Task: estimate the r2SCAN meta-GGA result for the (001) surface of Gd3NbO7 (space group Cmcm) (ending in 2 O over GdNb, from the bulk band edges).
Answer: IP 5.2 eV